Within r2SCAN+rVV10//rev-vdW-DF2, the reaction Ru(C2H5)Cp(CO)2* → Ru(C2H4)Cp(CO)2* + H* on Ru(10-15) precovered with 8.9 O per nm² (lateral cell area: 1.69 nm²) (remark: the same calculation in rev-vdW-DF2 missed its lab check on clean surfaces' barriers; the layer has a lower arrangement that the search missed; the layer rearranges into a higher form than its reference, and a lower one may exist; the search may have missed a lower arrangement of the layer; further bonds break past the saddle) is found to have an apparent activation barrier, referenced to the gas-phase reactant of -0.72 eV. the reaction Mo((CH3)3CN)2Cl2* → Mo(CH3C(CH2)(CH3)N)((CH3)3CN)Cl2* + H* on Mo(110) precovered with 3.4 C2H5 per nm² (lateral cell area: 1.75 nm²) was studied in RPBE//rev-vdW-DF2, where its apparent activation barrier, referenced to the gas-phase reactant equals 1.33 eV and its difference in gas-referenced transition-state energy between the covered and clean surfaces (covered − clean) equals 2.79 eV.